Simulation summary

Compound; Space group; System; Theory; Remark; Work function [eV]
Ni-Au-In-Bi compound Ni3AuInBi; P3m1; (11-20) slab, slab thickness = 8.8 Å; PBEsol; -; 4.47
Au-Cu-Zn compound AuCu2Zn; Pmmm; (110) slab, slab thickness = 13.1 Å; PBEsol; -; 4.96
Ta-W-Mo compound Ta2W4Mo; Cm; (010) slab, slab thickness = 6.7 Å; HSE06; -; 4.88
Ca-Mg compound Ca4Mg3; R-3; (11-20) slab, slab thickness = 14.9 Å; PBEsol; -; 2.88
Ca-Pt-Ga compound CaPtGa2; -; thin (010)-oriented layer, thickness ≈ 10 Å, Ba substituted for the outermost Ca; r2SCAN; -; 1.65
Y-Nb-Ru compound Y3NbRu4; P4/mmm; (110) slab, slab thickness = 11.6 Å; HISS; -; 3.61
RbKPtTe2; Imm2; (100) surface, 10.0 Å film; TM; doubtful; 3.40
TaWMo2; -; (010) film, about 9 Å thick (on the ordered crystal's own axes), with Ti for the outermost Mo; rMS-RPBEl; -; 4.60
CoPt3; Pm-3m; (111) surface, 11.1 Å film; optB88-vdW; -; 5.44
Y-Pd-Ag compound Y4Pd2Ag; R-3m; (10-11) slab, slab thickness = 12.6 Å; HSE06; -; 2.91
Fe-Pt-Pd compound Fe4Pt3Pd2; C2/m; (001) slab, slab thickness = 15.3 Å; vdW-DF-C09; -; 4.86
Mn2AlSi; P4/mmm; (110) surface, 6.1 Å film; PBEsol; -; 4.81
Mg-La-Au-In compound Mg3La3AuIn2; P-62m; (10-10) slab, slab thickness = 19.9 Å; r2SCAN; -; 2.92
Y2SnN (yttrium tin nitride); R-3m; (11-20) slab, slab thickness = 7.0 Å; mBEEF; -; 3.25
Co-Cu-Al compound CoCu3Al4; P4/mmm; (110) slab, slab thickness = 6.2 Å; HSE06; doubtful; 4.62
RuNiSi; -; (001) film, about 10 Å thick (on the ordered crystal's own axes), with Ir for the outermost Ni; PBEsol; -; 4.95
Ca-Mg-Ir compound Ca2Mg3Ir; P6_3/mmc; (10-10) slab, slab thickness = 10.2 Å; r²SCAN+D3(BJ); -; 2.93
W-Ru-Al compound WRu5Al4; P4/mmm; (101) slab, slab thickness = 11.7 Å; LDA; -; 4.29
Rh-Pt-Ni compound RhPtNi2; I-4m2; (100) slab, slab thickness = 5.5 Å; PBEsol; -; 5.20
WCo; R-3m; (10-10) surface, 4.6 Å film; r2SCAN; -; 4.65
Sc2MnRh3; Cmmm; (100) surface, 6.5 Å film; LDA; -; 4.17
FePd2O6 (iron palladium oxide); -; free-standing 2D crystal; r²SCAN+rVV10; doubtful: the cell's symmetry or starting geometry may have kept it from a lower structure; 7.22
La-Pd-Zn compound La4PdZn; P4/mcc; (101) slab, slab thickness = 4.7 Å; PBEsol; -; 2.88
Mg-Cu-Ga compound Mg4CuGa; C2/c; (001) slab, slab thickness = 4.8 Å; PBEsol; -; 3.51